Computed values

- protonolysis reaction Hf(NH2)2I2(g) + NH3(g) → Hf(NH2)3I(g) + HI(g): collision-limit rate theory on ωB97M-V//ωB97X-D3(BJ) (remark: this method missed its lab check on rates; no saddle was found, and the real rate may be far lower; a second search found a slower path, over a saddle) upper-bound log₁₀[k∞(100 °C)/(cm³ molec⁻¹ s⁻¹)] -20.0, upper-bound log₁₀[k∞(200 °C)/(cm³ molec⁻¹ s⁻¹)] -17.7, upper-bound log₁₀[k∞(300 °C)/(cm³ molec⁻¹ s⁻¹)] -16.1, upper-bound log₁₀[k∞(400 °C)/(cm³ molec⁻¹ s⁻¹)] -15.0
- protonolysis reaction RhCl(PF3)2(g) + H2O2(g) → Rh(OOH)(PF3)2(g) + HCl(g): collision-limit rate theory on ωB97M-V//ωB97X-D3(BJ) (remark: this method missed its lab check on rates; no saddle was found, and the real rate may be far lower) upper-bound log₁₀[k∞(100 °C)/(cm³ molec⁻¹ s⁻¹)] -14.6, upper-bound log₁₀[k∞(200 °C)/(cm³ molec⁻¹ s⁻¹)] -13.7, upper-bound log₁₀[k∞(300 °C)/(cm³ molec⁻¹ s⁻¹)] -13.1, upper-bound log₁₀[k∞(400 °C)/(cm³ molec⁻¹ s⁻¹)] -12.7
- protonolysis reaction HfH3F(g) + H2(g) → HfH4(g) + HF(g): collision-limit rate theory on PW6B95-D3(BJ)//ωB97X-D3(BJ) (remark: the same calculation in ωB97M-V missed its lab check on rates; no saddle was found, and the real rate may be far lower) upper-bound log₁₀[k∞(100 °C)/(cm³ molec⁻¹ s⁻¹)] -42.9, upper-bound log₁₀[k∞(200 °C)/(cm³ molec⁻¹ s⁻¹)] -35.7, upper-bound log₁₀[k∞(300 °C)/(cm³ molec⁻¹ s⁻¹)] -31.0, upper-bound log₁₀[k∞(400 °C)/(cm³ molec⁻¹ s⁻¹)] -27.7
- gas-phase oxidative addition CoCp(CO) + HBr → CoHCpBr(CO): collision-limit rate theory on ωB97M-V//ωB97X-D3(BJ) (remark: this method missed its lab check on rates; no saddle was found, and the real rate may be far lower; a species has a lower, rearranged form; needs a change of spin, so may be far slower; another path, which needs no crossing of spins, may set the rate; may be far slower at low pressure) log10 k (upper bound, k in cm³ molecule⁻¹ s⁻¹, singlet path, high-pressure limit, 100 °C) -9.5, log10 k (upper bound, k in cm³ molecule⁻¹ s⁻¹, singlet path, high-pressure limit, 200 °C) -9.5, log10 k (upper bound, k in cm³ molecule⁻¹ s⁻¹, singlet path, high-pressure limit, 300 °C) -9.4, log10 k (upper bound, k in cm³ molecule⁻¹ s⁻¹, singlet path, high-pressure limit, 400 °C) -9.5
- protonolysis reaction In(OH)2Cl(g) + H2O(g) → In(OH)3(g) + HCl(g): collision-limit rate theory on ωB97M-V//ωB97X-D3(BJ) (remark: this method missed its lab check on rates; no saddle was found, and the real rate may be far lower) upper-bound log₁₀[k∞(100 °C)/(cm³ molec⁻¹ s⁻¹)] -21.5, upper-bound log₁₀[k∞(200 °C)/(cm³ molec⁻¹ s⁻¹)] -18.9, upper-bound log₁₀[k∞(300 °C)/(cm³ molec⁻¹ s⁻¹)] -17.3, upper-bound log₁₀[k∞(400 °C)/(cm³ molec⁻¹ s⁻¹)] -16.1
- homogeneous gas reaction in which Nb(CH3O)5 and AlCl3 swap ligands to yield Nb(CH3O)4Cl and Al(CH3O)Cl2: collision theory for hard spheres 5 Å across (remark: not checked against measurements; no saddle was found, and the real rate may be far lower; the pair may be trapped as a complex) upper-bound log₁₀[k∞(100 °C)/(cm³ molec⁻¹ s⁻¹)] -9.6, upper-bound log₁₀[k∞(200 °C)/(cm³ molec⁻¹ s⁻¹)] -9.6, upper-bound log₁₀[k∞(300 °C)/(cm³ molec⁻¹ s⁻¹)] -9.5, upper-bound log₁₀[k∞(400 °C)/(cm³ molec⁻¹ s⁻¹)] -9.5
- the gas-phase silylation RhCl3 + SiH2Cl2 → Rh(SiHCl2)Cl2 + HCl: collision theory for hard spheres 5 Å across (remark: not checked against measurements; no saddle was found, and the real rate may be far lower; one step's saddle wasn't found in DFT) upper-bound log₁₀[k∞(100 °C)/(cm³ molec⁻¹ s⁻¹)] -9.6, upper-bound log₁₀[k∞(200 °C)/(cm³ molec⁻¹ s⁻¹)] -9.5, upper-bound log₁₀[k∞(300 °C)/(cm³ molec⁻¹ s⁻¹)] -9.5, upper-bound log₁₀[k∞(400 °C)/(cm³ molec⁻¹ s⁻¹)] -9.4
- protonolysis reaction Rh(CH3O)Cl2(g) + CH3OH(g) → Rh(CH3O)2Cl(g) + HCl(g): collision-limit rate theory on r²SCAN-D4//ωB97X-D3(BJ) (remark: the same calculation in ωB97M-V missed its lab check on rates; no saddle was found, and the real rate may be far lower) upper-bound log₁₀[k∞(100 °C)/(cm³ molec⁻¹ s⁻¹)] -13.5, upper-bound log₁₀[k∞(200 °C)/(cm³ molec⁻¹ s⁻¹)] -12.8, upper-bound log₁₀[k∞(300 °C)/(cm³ molec⁻¹ s⁻¹)] -12.4, upper-bound log₁₀[k∞(400 °C)/(cm³ molec⁻¹ s⁻¹)] -12.1